We ran DFT-PBE on HfSi3O8 (C2) (+0.8% uniaxial strain along [001]) and found that its a is 7.548 Å, its lattice constant b is 7.659 Å, its cell parameter along the c axis is 7.665 Å, its D_calc is 2.929 g cm⁻³, its mean NN distance is 1.653 Å and its min. Hf–1NN distance is 1.935 Å.

When Sr4CaMn5O15 (strontium calcium manganese oxide) (P2/m, no. 10) is calculated with PBE+U, the a is 8.571 Å, the lattice constant b is 3.916 Å, the cell parameter along the c axis is 8.586 Å and the β (conventional cell) is 90.10 degrees.

We ran rev-vdW-DF2 on TiPbS2Se2 (P3m1, no. 156) and found that its a is 3.684 Å, its cell parameter along the c axis is 11.86 Å, its D_calc is 5.682 g cm⁻³, its mean NN distance is 2.615 Å, its min. Ti–1NN distance is 2.463 Å and its longest Ti bond length in the first coordination shell is 2.623 Å.

We ran DFT (r2SCAN) on InPb4Te5 (indium lead telluride) (I4/mmm, no. 139) and found that its a is 4.579 Å, its cell parameter along the c axis is 32.51 Å, its D_calc is 7.705 g cm⁻³, its mean NN distance is 3.224 Å, its min. Pb–1NN distance is 3.238 Å and its longest Pb bond length in the first coordination shell is 3.280 Å.

When Sb4Se3Te3 (C2/m, no. 12) is calculated with rev-vdW-DF2, the a is 19.80 Å, the lattice constant b is 4.189 Å, the cell parameter along the c axis is 7.259 Å, the D_calc is 6.146 g cm⁻³, the mean NN distance is 2.915 Å and the β (conventional cell) is 96.63 degrees.

We ran PBE+U on Ba2Co2O5 (barium cobalt oxide) (Ima2, no. 46) and found that its a is 17.21 Å, its lattice constant b is 5.670 Å and its cell parameter along the c axis is 5.626 Å.

When Ti4GeSi7 (C2, no. 5) is calculated with DFT (r2SCAN), the a is 8.561 Å, the lattice constant b is 8.281 Å, the cell parameter along the c axis is 4.811 Å, the D_calc is 4.485 g cm⁻³, the mean NN distance is 2.531 Å and the β (conventional cell) is 90.04 degrees.

When Mg2TiFe3O8 (C2/c) is calculated with PBE+U, the a is 10.49 Å, the lattice constant b is 6.063 Å, the cell parameter along the c axis is 10.49 Å and the β (conventional cell) is 109.6 degrees.